First-principles data

With PBEsol ΔSCF on r²SCAN+rVV10 geometries, we obtain for a C atom (bonded to 3 H and C) of intact adsorbed EtSH on HfO2(001) (monoclinic, fluorinated, bridging F: 7.6 nm⁻²) (surface coverage 0.95 nm⁻²) (remark: not checked against measurements; one of several forms of this termination; the surface is metastable, as it has a lower form) a C 1s binding energy shift relative to C bonded to 3 H and C in gas-phase ethanethiol of -0.25 eV.
Calculations on a C atom (in C2H4; bonded to 2 H and C, and to Si of the surface) of reacted C2H4 (turned into C3H7 (with CH3 from the slab, on Si)) on Si(111)–CH3 (one Si–CH3 bond on each surface Si) (surface coverage 0.87 nm⁻²) with PBEsol ΔSCF on r²SCAN+rVV10 geometries (remark: not checked against measurements; other products may be lower) yield a ΔBE(C 1s) vs. C bonded to 2 H and C in C2H4(g) of -2.85 eV.
With PBEsol ΔSCF on r²SCAN+rVV10 geometries, we obtain for a C atom (in a molecule with no bond to the surface; bonded to 3 H and Hf) of intact adsorbed Hf(MeCp)2Me(OMe) on α-cristobalite SiO2(101) with 2.4 OSiMe3 and 2.4 OH per nm² (coverage 0.61 per nm²) (remark: not checked against measurements; one of several forms of this termination) a core-level C 1s binding-energy shift (relative to C bonded to 3 H and Hf in gaseous Hf(MeCp)2Me(OMe)) of -0.74 eV.
With PBEsol ΔSCF on r²SCAN+rVV10 geometries, we obtain for a C atom (in C6H18HfN3; bonded to 3 H and N; one of 6 alike) of the adsorbed product of the step O-H* + Hf(NMe2)4 → O-Hf(NMe2)3* + HNMe2 on (10-10)-oriented AlN whose outermost Al atoms each carry one OH and whose outermost N atoms each carry one H (surface coverage 1.08 nm⁻²) (remark: not checked against measurements; the surface is metastable, as it has a lower form; the product may have lower forms) a core-level shift of C 1s, referenced to C bonded to 3 H and N in isolated Hf(NMe2)4, mean of 8 such atoms of -1.14 eV.
Calculations on a C atom (bonded to 2 H and 2 C; one of 2 alike) of intact adsorbed (benzene)(1,3-cyclohexadiene)ruthenium on bare Ru(0001) slab (surface coverage 0.99 nm⁻²) with RPBE ΔSCF on r²SCAN+rVV10 geometries (remark: not checked against measurements; partly dissociated, with a bond stretched by over 18%; the hole is probably overscreened in this small cell; a charge-transfer final state, so the main line may lie higher) yield a core-level C 1s binding-energy shift (relative to C bonded to 2 H and 2 C in gaseous Ru(C6H6)(chd), after adding the adsorbate-free surface's work function) of 0.14 eV.
Calculations on a C atom (bonded to 1 H at 1.09 Å and 3 Si at 1.98 to 2.02 Å; 4.5 Å from the defect's centre; 0.5 Å into the amorphous SiO2 from the interface at the Si face (0001) of 4H-SiC) at an O vacancy with added 2 H (charge 0; 1.3 Å into the amorphous SiO2 from the interface at the Si face (0001) of 4H-SiC) in a stack of nitrided SiO2 on the polar faces of 4H-SiC with PBEsol ΔSCF on HSE06 geometries (remark: atoms' shifts narrowly missed their lab check; one small model of the interface; includes this model's interface dipole) yield a ΔBE(C 1s) vs. the interior average of defect-free 4H-SiC of 0.40 eV, an initial-state term of the C 1s XPS chemical shift, measured from the mean peak position within the 4H-SiC of the defect-free model of 0.59 eV and a core-hole relaxation contribution to the C 1s chemical shift vs. the defect-free 4H-SiC interior average of -0.19 eV.
With RPBE ΔSCF on r²SCAN+rVV10 geometries, we obtain for a C atom (in C9H21O3Ti; bonded to 3 H and C; one of 6 alike) of the adsorbed product of the step N-H* + Ti(OiPr)4 → N-Ti(OiPr)3* + iPrOH on (111) face of TiN with NH filling all positions of the missing next nitrogen layer (surface coverage 1.08 nm⁻²) (remark: not checked against measurements; an idealized termination; the product may have lower forms; the hole is probably overscreened in this small cell) a core-level C 1s binding-energy shift (relative to C bonded to 3 H and C in gaseous Ti(OiPr)4, after adding the adsorbate-free surface's work function) of -1.55 eV.
With r²SCAN ΔSCF on r²SCAN+rVV10 geometries, we obtain for a C atom (in C2H5; bonded to 2 H and C, and to 3 Co of the surface) of the adsorbed product of the step ZnEt2 → ZnEt* + Et* on bare Co(0001) slab (surface coverage 1.19 nm⁻²) (remark: not checked against measurements; the product may have lower forms) a ΔBE (C 1s, adsorbate-free surface WF added) vs. C bonded to 3 H and C in DEZn gas of -1.31 eV, an initial-state part of the C 1s shift (relative to C bonded to 3 H and C in gaseous ZnEt2, after adding the adsorbate-free surface's work function) of 2.31 eV and a final-state (screening) part of the C 1s shift (relative to C bonded to 3 H and C in gaseous ZnEt2, after adding the adsorbate-free surface's work function) of -3.62 eV.